Calculated properties

## orthorhombic BeSiN₂ (2 1 0) surface in Pna2₁
r²SCAN+rVV10 results
remark: may be polar
surface energy per unit area: 3.04 J m⁻²

## Sc3RuC4 in Immm, (101) surface
r2SCAN results
surface energy per unit area: 2.14 J m⁻²